DFT results

tetragonal YNbO4 in I41/a, Te substituting for Nb, 25% Te; B3LYP (remark: doubtful: the cells may differ in a second way, such as a distortion that only some of them made, so their differences needn't come from the stated change); largest local spin magnetic moment μ_spin: 0.248 μB
CaFeO2Cl in C2/m, (100) surface, 14.1 Å film; HSE (remark: not the ground state); largest local spin magnetic moment μ_spin: 4.054 μB